Calculated properties

TiNbS [P4/nmm] was studied in HSE06+D3(BJ) (remark: doubtful: it includes the strain energy of another functional's geometry), where its ΔEf equals -1.1 eV/atom.